Computed values

Lu2BeS4 (Pnma) / r2SCAN / shear modulus μ: 38 GPa / E-modulus: 99 GPa
tetragonal Zr2MoSi2(201) (#127) / r2SCAN / E_surf: 2.18 J/m^2
tetragonal Sn2SiS4 (#122) / r2SCAN+rVV10 / average volume per atom: 26.9 Å³/atom
monoclinic ordered Sn0.1Ge0.9 (#4) / r2SCAN / average volume per atom: 24.0 Å³/atom